Calculations on Ag5InGa24Se40 [P1] with r2SCAN+rVV10 yield a crystal density of 5.30 g/cm3, a ΔE vs. competing phases of 6 meV per atom and a cohesive energy of 3.48 eV/atom.
Calculations on zirconium telluride (Zr5Te6) [P63/mmc, No. 194] with r2SCAN+rVV10 yield a formation enthalpy of -1.03 eV/atom.